{"formula": "bare Cu(110) surface", "case": "reaction H2 → H* + H* (dissociative adsorption), 1.08 nm² cell", "xc": "r2SCAN+rVV10", "transition-state interatomic distance of the H–H bond broken in the reaction [Å]": 1.34, "lower bound on the size of the imaginary frequency along the reaction coordinate at the TS [cm⁻¹]": 1124}